| Formula | Space group | System | Functional | Remark | Result |
|---|---|---|---|---|---|
| Ga3PAs2 | C222_1, #20 | (110) facet, 10.6 Å film | HSE | - | electron affinity χ 3.72 eV |
| SrCa2Mg9 | R-3m, #166 | neutral antisite Sr on the Mg sublattice (SrMg) (site 2 of 3), 48-atom cell | HSE | - | N(E) within ~0.4 eV of EF 0.513 states/eV per atom |
| Cs3CdCl5 | I4/mcm | neutral Cl vacancy (6-fold site), 36-atom cell | r²SCAN | - | average outward displacement of the defect's nearest neighbors -0.544 Å; max. displacement of host atoms 0.556 Å |
| BaTa2O6 | P-31m | (11-20) surface, 10.7 Å film | AM05 | doubtful: it includes the strain energy of another functional's geometry | surface energy σ 0.84 J/m^2 |
| TaCo5Cu2 | I4/mmm, #139 | - | BEEF-vdW | doubtful: the result may owe much to the strain of another method's geometry | N(E) within ~0.4 eV of EF 1.125 states/eV per atom |
| HfSSe | C2/c | sheet, 2 layers | HSE06+D3 | - | valence band maximum below the vacuum level 6.46 eV |
| Al2Se3 | I41md | neutral Al vacancy, 30-atom cell, Al-rich | PET-OMat-S (machine-learned potential) | - | energy of formation 3.20 eV |
| Ru3Ir | Imm2 | - | r²SCAN | - | cell length a 2.717 Å; lattice constant b 8.589 Å; length of lattice vector c 4.705 Å; mass per unit volume 14.98 g/cm3; average nearest-neighbour interatomic distance 2.656 Å; shortest nearest-neighbor distance 2.655 Å |
| Hf2S3Te | Pm | - | rVV10 | - | bulk elastic modulus 32 GPa |
| Hf2Nb2Zn | I4/mmm, #139 | (110) facet, 4.7 Å film | HSEsol | doubtful: it includes the strain energy of another functional's geometry | surface energy σ 2.13 J/m^2 |
| Ti2TaGe6 | C222, #21 | - | WC | - | N(E) within ~0.4 eV of EF 0.354 states/eV per atom |
| Mg2Ag4SnGeSe8 | C2, #5 | - | mBJ | - | direction-averaged hole mass mh (harmonic mean) 0.636 mₑ; median energy of optical excitations 5.453 eV |
| Rb2HgO2 | I4/mmm, #139 | Cd replacing Hg (CdHg), 1 in 9 | r²SCAN | - | cell length a 4.131 Å; length of lattice vector c 14.27 Å; change in average atomic volume -0.006 % |
| La3NTeSe | P2_1/m, #11 | (110) facet, 11.4 Å film | HSE | - | calculated energy band gap 0.00 eV |
| Pd3Au2In3 | P6_3/mcm, #193 | Ag replacing Au (AgAu), 1 in 8 | r²SCAN | - | cell length a 7.964 Å; length of lattice vector c 5.483 Å; average bond length at the dopant site (8 nearest neighbors) 2.842 Å; change in average atomic volume -0.099 % |
| HfTa2Nb2 | - | (0001) film, about 10 Å thick (on the ordered crystal's own axes), with V for the outermost Ta | PBEsol+DMFT | - | largest lasting magnetic moment of any d shell in the paramagnetic regime 1.480 Bohr magnetons; maximum instantaneous local moment of a d shell 2.402 Bohr magnetons; effective mass enhancement 1.774 |